Gd4Te3Se4 [C2/m]
functional: r2SCAN+rVV10
centroid of the occupied Te 5p PDOS (E_VBM = 0): -1.86 eV
4p-projected electron count per Se site in the occupied bands: 4.6
centroid of the occupied Se 4p PDOS (E_VBM = 0): -1.87 eV